Computed values

r²SCAN gives YTa$_{2}$N$_{4}$ (No. 63) a ΔH$_{f}$ of -1.57 eV atom⁻¹.

rev-vdW-DF2 gives Si$_{24}$Se$_{47}$S (No. 1) a ΔH$_{f}$ of -0.38 eV atom⁻¹.

r²SCAN gives orthorhombic InVO$_{4}$ a ΔH$_{f}$ of -2.29 eV atom⁻¹.

r²SCAN gives InGeTe (No. 166) a ΔH$_{f}$ of -0.28 eV atom⁻¹.

r²SCAN gives Cu$_{7}$Ge (No. 11) a ΔH$_{f}$ of 0.01 eV atom⁻¹.

r²SCAN predicts that Y$_{2}$Cu$_{7}$ (No. 166) has a ΔH$_{f}$ of -0.19 eV atom⁻¹.

r2SCAN+rVV10 gives ZrV2Se4 (C2/m) a ΔH$_{f}$ of -1.24 eV atom⁻¹.

r²SCAN predicts that Sr$_{7}$GeTa$_{32}$O$_{88}$ (No. 149) has a ΔH$_{f}$ of -3.17 eV atom⁻¹.